Compound; Space group; System; Method; Remark; Result
Pt3V2; No. 71; -; r2SCAN; -; formation energy -0.59 eV per atom
Ti3Se; No. 63; -; r2SCAN; -; bulk modulus 135 GPa
Ni9Nb4Ti2; No. 2; -; r²SCAN+rVV10; -; density of states within about 0.4 eV of the Fermi level 0.905 states/eV per atom
Mg4Te2I3Br; No. 8; -; rVV10; -; "hole mass (harmonic mean over directions) 0.497 m_e; shear modulus (Hill average) 13.09 GPa; Young's modulus (Hill average) 33.31 GPa; Poisson's ratio (Hill average) 0.272"
AlGa3BAs5; No. 160; -; r²SCAN+SOC; -; theoretical smallest direct gap 0.179 eV
AlNiCo2; No. 225; -1.6% [111] uniaxial strain; PET-OMat-S (machine-learned potential); -; "energy relative to the unstrained cell 3.430 meV/atom; uniaxial stress, positive in tension -6.210 GPa"
PdCs2F3Br; No. 38; -; r2SCAN; -; volume 26.0 Å³ per atom
ZnMg5S4TeSe; No. 6; -; PBEsol; -; volume 24.0 Å³ per atom
Cd3ZnS3Se; Amm2; -; PBEsol; -; "onset of strong absorption (10 per μm) 2.683 eV; reflectance at 589 nm 22.80 %; refractive index at 589 nm 2.798; refractive index at 193 nm 1.999; extinction coefficient at 193 nm 1.700"
GaMg6Ba2Si2; No. 8; -; v2-sregTM; -; density of states within about 0.4 eV of the Fermi level 0.445 states/eV per atom
Ag2Mo2O7; P-1; -1% biaxial strain in the (100) plane; PET-MAD-S 1.6 (machine-learned potential); -; "energy relative to the unstrained cell 0.668 meV/atom; mean in-plane stress, positive in tension -0.773 GPa"
TiSb3P; Pm; +1% uniaxial strain along [010]; LDA; -; theoretical band gap 0.00 eV
Na2BePbP2; P3m1; -; N12; -; "hole mass (harmonic mean over directions) 0.292 m_e; shear modulus (Hill average) 16.43 GPa; Young's modulus (Hill average) 43.06 GPa; elastic constant C11 114.7 GPa; elastic constant C12 25.20 GPa"
CoMn2Ge; No. 123; +1.5% equibiaxial strain in (001); HSE12; doubtful: it relaxed to a cell whose proportions differ from the given one's by over 8%; theoretical band gap 0.00 eV
Ba4SbI5; Immm; -; r2SCAN; -; formation energy -2.03 eV per atom
RuLaLi2O6; No. 225; -; MACE-MPA-0 (machine-learned potential); -; formation energy -1.65 eV per atom